Computed values

| formula | symmetry | system | functional | E_strain [meV per atom] | tension-positive uniaxial stress [GPa] |
|---|---|---|---|---|---|
| orthorhombic La2O6W | P2_12_12_1 | under uniaxial strain of +2% in the [010] direction, other dimensions fixed | r2SCAN | 2.899 | 3.497 |